Within DFT (r2SCAN), CoIr₅Al₄ (space group P4/mmm, #123) is found to have a calculated band gap with SOC of 0.00 eV. Within r²SCAN+rVV10, AuCl₆F₂ (space group P1̄, #2) is found to have a calculated band gap with SOC of 0.00 eV. Within DFT (r2SCAN), Ca4CuAuN2 (space group Amm2) is found to have a calculated band gap with SOC of 0.00 eV. NiAu₂Zn₄ (space group I4/mmm, #139) was studied in DFT (r2SCAN), where its calculated band gap with SOC equals 0.00 eV.